DFT results

crystal	space group	case	method	ionization energy [eV]
Be1 C1 N2	-	(100)-oriented film, ca. 9 Å thick, in the ordered crystal's own setting, outermost C sites occupied by Ge	WC	4.8
PbCdSnTe3	Imm2	(010) surface, 12.6 Å film	HSE06	4.4
ZrSnS4	Imma	(110) surface, 10.3 Å film	optB88-vdW	6.2
Rb2SrSn2Se4	C2/m	(010) surface, 8.4 Å film	HSE12s	4.3